First-principles data

- amorphous InGaZnO4 (a-InGaZnO4), Ga atom (with a share of the trapped electrons; neighbours O at 1.89, 1.89 and 1.91 Å; nearest metal Zn at 2.40 Å; 2.42 Å from the defect) at an O vacancy holding one H (charge -1; as H on metal; the missing O was bonded to 2 Ga and 2 Zn; nearest metals Zn at 2.0 Å, Ga at 2.0 Å, Zn at 2.0 Å, Ga at 2.4 Å and Zn at 3.3 Å): LAK on r2SCAN geometries (remark: such values missed their lab check; a learned potential made the glass; metals trap two of the electrons, and in HSE06 such forms are almost never as stable as charge +1) ⁷¹Ga NMR quadrupolar coupling parameter C_Q 14.8 MHz, EFG asymmetry parameter η 0.64